| Compound | Space group | Case | Theory | Remark | Result | measured |
|---|---|---|---|---|---|---|
| tetragonal Ta2Ru3Al | P4/mmm | (101) face, 11.8 Å thin film | TM | - | density of states within about 0.2 eV of the Fermi energy 0.562 states/eV per atom | - |
| cubic Ca2Rh6B | Fm-3m | (111) face, 18.7 Å thin film | LDA | - | density of states within about 0.2 eV of the Fermi energy 0.792 states/eV per atom | - |
| tetragonal Zr2AgAl2 | P4/mbm | (100) face, 16.6 Å thin film | r2SCAN | - | density of states within about 0.2 eV of the Fermi energy 0.507 states/eV per atom | - |
| orthorhombic Ta11Nb | Cmmm | (010) face, 13.9 Å thin film | PBEsol | - | density of states within about 0.2 eV of the Fermi energy 1.309 states/eV per atom | - |
| monoclinic Sc5Co2 | C2/c | (110) face, 10.8 Å thin film | r2SCAN | - | density of states within about 0.2 eV of the Fermi energy 0.947 states/eV per atom | - |
| cubic Mo | Pm-3n | (001) face, 8.1 Å thin film | r2SCAN | doubtful | density of states within about 0.2 eV of the Fermi energy 0.836 states/eV per atom | - |
| rhombohedral Y4PdAg2Ga | R-3m | (10-10) face, 5.8 Å thin film | r²SCAN+D3(BJ)+SOC | - | density of states within about 0.2 eV of the Fermi energy 0.827 states/eV per atom | - |
| tetragonal La3PtTe2 | I4/mmm | (100) face, 8.9 Å thin film | rev-vdW-DF2 | - | density of states within about 0.2 eV of the Fermi energy 0.934 states/eV per atom | - |
| tetragonal Ta2S | P4/nmm | - | OFR2 | - | density of states within about 0.2 eV of the Fermi energy 0.548 states/eV per atom | - |
| Hf3Au5 | P4/mmm | (110) surface, 4.9 Å film | r2SCAN | - | density of states within about 0.2 eV of the Fermi energy 0.657 states/eV per atom | - |
| tetragonal BaAu2InBi | I-4m2 | (100) face, 7.0 Å thin film | HISS+SOC | - | density of states within about 0.2 eV of the Fermi energy 0.450 states/eV per atom | - |
| ErRu2Si2 | I4/mmm | - | PBEsol | - | density of states within about 0.2 eV of the Fermi energy 1.935 states/eV per atom; spin polarization near the Fermi level -72.66 %; maximum site-projected spin moment 2.612 Bohr magnetons | ordered moment 6.6 μB (for Er) |